DFT results

## triclinic RbCu$_2$HfCl$_8$ (space group #2)
r²SCAN+U+rVV10 results
largest spin moment within a sphere: 0.32 μB

## monoclinic ZnMnAl$_4$Se$_8$ (space group #5)
r2SCAN meta-GGA results
largest spin moment within a sphere: 4.30 μB

## orthorhombic TiV$_5$ (space group #65)
r2SCAN meta-GGA results
largest spin moment within a sphere: 1.59 μB

## KCaPdF6 (space group Imma)
r2SCAN meta-GGA results
largest spin moment within a sphere: 0.60 μB
mean spin splitting in the top 1 eV of filled states: 0.004 eV
mean spin splitting in the bottom 1 eV of empty states: 0.004 eV
best other order less best altermagnet: 0.0 meV per magnetic atom

## tetragonal MnNi$_2$Rh (space group #119)
r2SCAN meta-GGA results
largest spin moment within a sphere: 3.56 μB

## tetragonal Sc$_4$PdIn$_3$ (space group #123)
r2SCAN meta-GGA results
largest spin moment within a sphere: 0.36 μB

## monoclinic Cr$_2$Zn$_2$Al$_7$ (space group #12)
r2SCAN meta-GGA results
largest spin moment within a sphere: 2.17 μB

## tetragonal CrFePd$_4$ (space group #123)
r2SCAN meta-GGA results
largest spin moment within a sphere: 3.35 μB

## Mn2AsP (space group Pmmn)
r2SCAN meta-GGA results
largest spin moment within a sphere: 3.42 μB
best other order less best altermagnet: -98 meV per magnetic atom

## triclinic K$_2$InVBr$_6$ (space group #2)
r²SCAN+U+rVV10 results
largest spin moment within a sphere: 1.96 μB

## MnIn2AlS6 (space group C2/c)
r2SCAN meta-GGA results
largest spin moment within a sphere: 3.69 μB

## beta-Co$_2$As$_2$O$_7$ (space group #12)
r²SCAN+U results
largest spin moment within a sphere: 2.63 μB